Q: What does r2SCAN give for Ba2Sr3Au4 (P21/c)?
A: The cell volume per atom is 33 Å³ per atom.